1. La2BiO2 (space group I4/mmm), Hf substituting for Bi, 11.1% Hf: r2SCAN mean distance between the dopant and its 20 nearest neighbours 3.894 Å, ΔV/V (per-atom volumes) 1.805 %
2. tetragonal Sc2SbO2 (space group I4/mmm), substitutional Mo on the Sb site, on 1 of 5 sublattice sites: r2SCAN mean distance between the dopant and its 20 nearest neighbours 3.461 Å, ΔV/V (per-atom volumes) 2.712 %
3. tetragonal Ra2TeF2 (space group I4/mmm), substitutional Sb on the Te site, on 1 of 5 sublattice sites: r2SCAN (remark: doubtful: the cell's symmetry or starting geometry may have kept it from a lower structure) mean distance between the dopant and its 20 nearest neighbours 4.133 Å
4. Ti2CuH2 (space group I4/mmm), Ni substituting for Cu, 1 in 5: r2SCAN mean distance between the dopant and its 20 nearest neighbours 2.903 Å, ΔV/V (per-atom volumes) -0.803 %